DFT results

We ran r2SCAN on Cs1 F6 Na2 Tl1 (R3, No. 146) and found that its mean electron mass is 0.90 electron masses.